Simulation summary

compound, space group, theory, calculated E_g [eV]
Sc2PtPdGa2, P-6m2, r²SCAN, 0.00